Within DFT-r2SCAN, Mg$_{2}$OS (space group Pmmn) is found to have a band gap's slope at 300 K (by vibrations at a fixed lattice) of -0.49 meV/K, a band gap's zero point shift (by vibrations at a fixed lattice) of -323 meV and a band gap's shift at 300 K (by vibrations at a fixed lattice) of -393 meV. Within DFT-r2SCAN, polar orthorhombic ZrO$_{2}$ is found to have a band gap's slope at 300 K (by thermal expansion) of -0.03 meV/K, a band gap's zero point shift (by thermal expansion) of -14 meV and a band gap's shift at 300 K (by thermal expansion) of -18 meV. BaGe$_{7}$P$_{12}$ (space group R$\bar{3}$) was studied in DFT-r2SCAN, where its band gap's slope at 300 K (by thermal expansion) equals -0.01 meV/K, its band gap's zero point shift (by thermal expansion) equals -2 meV and its band gap's shift at 300 K (by thermal expansion) equals -4 meV. HfZrO4 (space group P21) was studied in DFT-r2SCAN, where its band gap's slope at 300 K (by vibrations at a fixed lattice) equals -0.70 meV/K, its band gap's zero point shift (by vibrations at a fixed lattice) equals -528 meV and its band gap's shift at 300 K (by vibrations at a fixed lattice) equals -635 meV. Y$_{2}$HfS$_{5}$ (space group Pnma) was studied in DFT-r2SCAN, where its band gap's slope at 300 K (by thermal expansion) equals 0.10 meV/K, its band gap's zero point shift (by thermal expansion) equals 13 meV and its band gap's shift at 300 K (by thermal expansion) equals 34 meV. ordered Mg$_{0.5}$Cd$_{0.5}$Se (space group P3m1) was studied in DFT-r2SCAN, where its band gap's slope at 300 K (by thermal expansion) equals -0.01 meV/K, its band gap's zero point shift (by thermal expansion) equals -11 meV and its band gap's shift at 300 K (by thermal expansion) equals -9 meV. clinopyroxene ZnSiO$_{3}$ was studied in DFT-r2SCAN, where its band gap's slope at 300 K (by vibrations at a fixed lattice) equals -0.85 meV/K, its band gap's zero point shift (by vibrations at a fixed lattice) equals -564 meV and its band gap's shift at 300 K (by vibrations at a fixed lattice) equals -708 meV. Within DFT-r2SCAN, orthorhombic MgGeN2 (space group Pna21) is found to have a band gap's slope at 300 K (by vibrations at a fixed lattice) of -0.43 meV/K, a band gap's zero point shift (by vibrations at a fixed lattice) of -279 meV and a band gap's shift at 300 K (by vibrations at a fixed lattice) of -348 meV. Within DFT-r2SCAN, Ag$_{2}$SiS$_{3}$ (space group P2$_{1}$/c) is found to have a band gap's slope at 300 K (by thermal expansion) of -0.07 meV/K, a band gap's zero point shift (by thermal expansion) of -8 meV and a band gap's shift at 300 K (by thermal expansion) of -24 meV. Within DFT-r2SCAN, Sr$_{2}$MgWO$_{6}$ (space group I4/m) is found to have a band gap's slope at 300 K (by vibrations at a fixed lattice) of -0.59 meV/K, a band gap's zero point shift (by vibrations at a fixed lattice) of -539 meV and a band gap's shift at 300 K (by vibrations at a fixed lattice) of -631 meV. Within DFT-r2SCAN, ordered AlSb$_{0.75}$As$_{0.25}$ (space group P$\bar{4}$3m) is found to have a band gap's slope at 300 K (by vibrations at a fixed lattice) of -0.33 meV/K, a band gap's zero point shift (by vibrations at a fixed lattice) of -48 meV and a band gap's shift at 300 K (by vibrations at a fixed lattice) of -119 meV. Fe$_{2}$TiSi (space group Fm$\bar{3}$m) was studied in DFT-r2SCAN, where its band gap's slope at 300 K (by thermal expansion) equals -0.02 meV/K, its band gap's zero point shift (by thermal expansion) equals -6 meV and its band gap's shift at 300 K (by thermal expansion) equals -10 meV. PbTi2O5 (space group Pmmn) was studied in DFT-r2SCAN, where its band gap's slope at 300 K (by vibrations at a fixed lattice) equals -0.82 meV/K, its band gap's zero point shift (by vibrations at a fixed lattice) equals -478 meV and its band gap's shift at 300 K (by vibrations at a fixed lattice) equals -627 meV. Within DFT-r2SCAN, ceria (CeO$_{2}$) is found to have a band gap's slope at 300 K (by thermal expansion) of -0.12 meV/K, a band gap's zero point shift (by thermal expansion) of -25 meV and a band gap's shift at 300 K (by thermal expansion) of -47 meV. B20 RuSi was studied in DFT-r2SCAN, where its band gap's slope at 300 K (by vibrations at a fixed lattice) equals -0.24 meV/K, its band gap's zero point shift (by vibrations at a fixed lattice) equals -70 meV and its band gap's shift at 300 K (by vibrations at a fixed lattice) equals -116 meV. Within DFT-r2SCAN, α-BaCu$_{2}$Se$_{2}$ is found to have a band gap's slope at 300 K (by thermal expansion) of -0.18 meV/K, a band gap's zero point shift (by thermal expansion) of -15 meV and a band gap's shift at 300 K (by thermal expansion) of -55 meV.